Simulation summary

When InAlP2 (space group P-4m2) in which C replaces 3.12% of the In atoms (3.4×10²⁰ cm⁻³) (ordered alloy, neutral dopants (periodic supercell), pristine r2SCAN lattice, site symmetry Cs, spin-orbit coupling excluded) is calculated with TASK on r2SCAN geometries (remark: not checked against measurements; another form is close in energy, and other methods may prefer it), the energy of the conduction valley at 0.21 of the way from Γ to Z relative to the band edge (undoped host) is 0.113 eV, the energy of the conduction valley at R relative to the band edge (undoped host) is 0.117 eV and the change on doping in the energy of the conduction valley at R relative to the band edge is 0.013 eV.